1. InPd14Zr (P4/mmm, #123), neutral Pd vacancy (VPd) (site 2 of 5), 32-atom cell, chemical potentials of the pure elements: MACE-MPA-0 (machine-learned potential) formation energy 0.97 eV